Computed values

sphalerite-type cadmium telluride, substitutional Cl on the Te site paired with substitutional P on the Te site (Cl_Te–P_Te), Cs-symmetric defect, net charge 0 | r²SCAN | ⟨d(P–Cd)⟩ (defect P, 4 neighbors, 64-site cell, 1 k-point): 2.506 Å | ⟨d(Cl–Cd)⟩ (defect Cl, 3 neighbors, 64-site cell, 1 k-point): 2.786 Å | total magnetic moment (spin contribution): 0 μB